First-principles data

| Crystal | System | Theory | Entropy at 298 K and 1 bar relative to the separated reactants [J/(mol K)] | Total Hirshfeld charge on the first reactant's atoms [e] |
|---|---|---|---|---|
| reactant complex of the gas-phase oxidative addition Pt(CH3)2(cod) + HF → PtH(CH3)2(cod)F | singlet; cod: 1,5-cyclooctadiene | ωB97X-D3(BJ) | -117.6 | 0.10 |